Simulation summary

Task: estimate the LDA result for charge-compensated Ba-doped tetragonal Hf₀.₅Zr₀.₅O₂ (P42/nmc) with Ba on 6.25% of cation sites and vacancies on 3.12% of O sites (lattice-matched to the polar phase's (001) plane under +2% biaxial strain, own minimum-energy orientation, cation disorder from a single Hf₁₅Zr₁₅Ba₂O₆₂ SQS) (remark: the same calculation in r2SCAN+rVV10 missed its lab check; the tetragonal cell is distorted, and is tetragonal only on average).
Answer: energy relative to the polar Pca21 film -1.3 meV per formula unit

Q: What does PBEsol give for monoclinic (P21/c) HfO2 with Ti on 6.25% of the cation sites (clamped to the polar phase's (001) plane at +2% biaxial strain, in its own lowest orientation, one quasi-random Hf30Ti2O64 cell) (remark: not checked against measurements)?
A: The energy relative to the polar Pca21 film is -92.4 meV per formula unit.

Q: What does PBEsol give for ZrO₂ (polar orthorhombic Pca2₁) doped with Ga on 6.25% of the cation sublattice and charge-balanced by vacancies on 1.56% of O sites (lattice-matched to the polar phase's (111) plane under 0% biaxial strain, own minimum-energy orientation, cation disorder from a single Zr₃₀Ga₂O₆₃ SQS) (remark: not checked against measurements)?
A: The energy relative to the polar Pca21 film is 0.0 meV per formula unit.

Q: What does r2SCAN+rVV10 give for antipolar o-Hf₀.₅Zr₀.₅O₂ (Pbca) with Sn substituted at 6.25% of the cation sites (lattice-matched to the polar phase's (111) plane under -2% biaxial strain, own minimum-energy orientation, cation disorder from a single Hf₁₅Zr₁₅Sn₂O₆₄ SQS) (remark: not checked against measurements)?
A: The energy relative to the polar Pca21 film is -24.8 meV per formula unit.

Q: What does r²SCAN give for HfO₂ in the orthorhombic Pbcn structure with 6.25% Sc on the cation sublattice and 1.56% charge-compensating vacancies on the O sublattice (lattice-matched to the polar phase's (001) plane under -2% biaxial strain, own minimum-energy orientation, cation disorder from a single Hf₃₀Sc₂O₆₃ SQS) (remark: not checked against measurements)?
A: The energy relative to the polar Pca21 film is 8.3 meV per formula unit.

Q: What does r2SCAN+rVV10 give for ZrO₂ (polar orthorhombic Pca2₁) doped with In on 6.25% of the cation sublattice and charge-balanced by vacancies on 1.56% of O sites (lattice-matched to the polar phase's (111) plane under 0% biaxial strain, own minimum-energy orientation, cation disorder from a single Zr₃₀In₂O₆₃ SQS) (remark: not checked against measurements)?
A: The energy relative to the polar Pca21 film is 0.0 meV per formula unit.

Task: estimate the PBEsol result for HfO₂ (polar orthorhombic Pca2₁) doped with Er on 6.25% of the cation sublattice and charge-balanced by vacancies on 1.56% of O sites (lattice-matched to the polar phase's (111) plane under -2% biaxial strain, own minimum-energy orientation, cation disorder from a single Hf₃₀Er₂O₆₃ SQS) (remark: not checked against measurements).
Answer: energy relative to the polar Pca21 film -0.7 meV per formula unit

Task: estimate the PBEsol result for monoclinic HfO₂, space group P21/c, doped with yttrium (6.25% of cation sites) and containing 1.56% compensating oxygen vacancies (lattice-matched to the polar phase's (001) plane under +1% biaxial strain, own minimum-energy orientation, cation disorder from a single Hf₃₀Y₂O₆₃ SQS) (remark: not checked against measurements).
Answer: energy relative to the polar Pca21 film -47.6 meV per formula unit

Task: estimate the r2SCAN+rVV10 result for P42/nmc tetragonal Hf₀.₅Zr₀.₅O₂ containing 6.25% lanthanum and 6.25% tantalum on the metal sites (lattice-matched to the polar phase's (001) plane under 0% biaxial strain, own minimum-energy orientation, cation disorder from a single Hf₁₄Zr₁₄La₂Ta₂O₆₄ SQS) (remark: this method missed its lab check; the tetragonal cell is distorted, and is tetragonal only on average).
Answer: energy relative to the polar Pca21 film 29.4 meV per formula unit

Task: estimate the PBEsol result for substoichiometric polar Pca2_1 Hf₀.₅Zr₀.₅O₂ with uncompensated oxygen vacancies occupying 1.56% of the O sublattice (lattice-matched to the polar phase's (001) plane under +2% biaxial strain, own minimum-energy orientation, cation disorder from a single Hf₁₆Zr₁₆O₆₃ SQS) (remark: not checked against measurements).
Answer: energy relative to the polar Pca21 film -8.5 meV per formula unit

Task: estimate the LDA result for the non-polar Pbcn phase of HfO₂ with 6.25% of the cations replaced by Sn (lattice-matched to the polar phase's (001) plane under -2% biaxial strain, own minimum-energy orientation, cation disorder from a single Hf₃₀Sn₂O₆₄ SQS) (remark: not checked against measurements).
Answer: energy relative to the polar Pca21 film 62.6 meV per formula unit

Task: estimate the LDA result for P42/nmc tetragonal HfO₂ containing 6.25% yttrium and 6.25% tantalum on the metal sites (lattice-matched to the polar phase's (001) plane under -2% biaxial strain, own minimum-energy orientation, cation disorder from a single Hf₂₈Y₂Ta₂O₆₄ SQS) (remark: the same calculation in r2SCAN+rVV10 missed its lab check; the tetragonal cell is distorted, and is tetragonal only on average).
Answer: energy relative to the polar Pca21 film 39.1 meV per formula unit

Task: estimate the LDA result for polar orthorhombic (Pca21) ZrO₂ (εxx = εyy = +1% referred to the polar phase's (101) plane, this phase's own lowest-energy orientation) (remark: not checked against measurements).
Answer: energy relative to the polar Pca21 film 0.0 meV per formula unit

Q: What does PBEsol give for HfO₂ (polar orthorhombic Pca2₁) doped with Sc on 12.5% of the cation sublattice and charge-balanced by vacancies on 3.12% of O sites (lattice-matched to the polar phase's (001) plane under +2% biaxial strain, own minimum-energy orientation, cation disorder from a single Hf₂₈Sc₄O₆₂ SQS) (remark: not checked against measurements)?
A: The energy relative to the polar Pca21 film is -11.1 meV per formula unit.

Task: estimate the r2SCAN+rVV10 result for tetragonal (P42/nmc) ZrO2 with La on 6.25% of the cation sites and Nb on 6.25% of the cation sites (clamped to the polar phase's (001) plane at -2% biaxial strain, in its own lowest orientation, one quasi-random Zr28La2Nb2O64 cell) (remark: this method missed its lab check).
Answer: energy relative to the polar Pca21 film -13.3 meV per formula unit

Task: estimate the HSE06 on r2SCAN+rVV10 geometries result for HfO₂ in the tetragonal P42/nmc phase with 12.5% cerium substitution on the cation sublattice (lattice-matched to the polar phase's (111) plane under 0% biaxial strain, own minimum-energy orientation, cation disorder from a single Hf₂₈Ce₄O₆₄ SQS) (remark: the same calculation in r2SCAN+rVV10 missed its lab check; the tetragonal cell is distorted, and is tetragonal only on average).
Answer: energy relative to the polar Pca21 film 47.9 meV per formula unit

Q: What does HSE06 on r2SCAN+rVV10 geometries give for orthorhombic antipolar HfO₂ (space group No. 61, Pbca) containing lanthanum on 12.5% of its cation sites and charge-balancing oxygen vacancies on 3.12% of its O sites (lattice-matched to the polar phase's (001) plane under +2% biaxial strain, own minimum-energy orientation, cation disorder from a single Hf₂₈La₄O₆₂ SQS) (remark: not checked against measurements; the polar phase is strongly distorted)?
A: The energy relative to the polar Pca21 film is -0.5 meV per formula unit.

Task: estimate the PBEsol result for polar orthorhombic (Pca21) Hf0.5Zr0.5O2 with Be on 3.12% of the cation sites and compensating vacancies on 1.56% of the O sites (clamped to the polar phase's (001) plane at -2% biaxial strain, in its own lowest orientation, one quasi-random Zr16Hf15BeO63 cell) (remark: not checked against measurements).
Answer: energy relative to the polar Pca21 film -23.7 meV per formula unit

Q: What does r²SCAN give for HfO₂ with the monoclinic P21/c structure and dual cation substitution by La (6.25%) and Nb (6.25%) (lattice-matched to the polar phase's (001) plane under 0% biaxial strain, own minimum-energy orientation, cation disorder from a single Hf₂₈La₂Nb₂O₆₄ SQS) (remark: not checked against measurements)?
A: The energy relative to the polar Pca21 film is -31.5 meV per formula unit.

Q: What does PBEsol give for the non-polar Pbcn phase of HfO₂ with 6.25% of the cations replaced by Al and 6.25% by Ta (lattice-matched to the polar phase's (001) plane under 0% biaxial strain, own minimum-energy orientation, cation disorder from a single Hf₂₈Al₂Ta₂O₆₄ SQS) (remark: not checked against measurements)?
A: The energy relative to the polar Pca21 film is 52.5 meV per formula unit.

Q: What does r2SCAN+rVV10 give for Hf₀.₅Zr₀.₅O₂ (polar orthorhombic Pca2₁) doped with Ga on 12.5% of the cation sublattice and charge-balanced by vacancies on 3.12% of O sites (lattice-matched to the polar phase's (111) plane under 0% biaxial strain, own minimum-energy orientation, cation disorder from a single Hf₁₄Zr₁₄Ga₄O₆₂ SQS) (remark: not checked against measurements)?
A: The energy relative to the polar Pca21 film is -2.2 meV per formula unit.

Task: estimate the PBEsol result for substoichiometric polar Pca2_1 HfO₂ with uncompensated oxygen vacancies occupying 3.12% of the O sublattice (epitaxially matched to polar-phase (111) at 0% in-plane biaxial strain, oriented to minimize its own energy, Hf₃₂O₆₂ cell) (remark: not checked against measurements).
Answer: energy relative to the polar Pca21 film 0.0 meV per formula unit

Q: What does r²SCAN give for tetragonal (P42/nmc) HfO2 with Be on 3.12% of the cation sites and compensating vacancies on 1.56% of the O sites (clamped to the polar phase's (001) plane at -2% biaxial strain, in its own lowest orientation, one quasi-random Hf31BeO63 cell) (remark: the same calculation in r2SCAN+rVV10 missed its lab check; the tetragonal cell is distorted, and is tetragonal only on average)?
A: The energy relative to the polar Pca21 film is 24.5 meV per formula unit.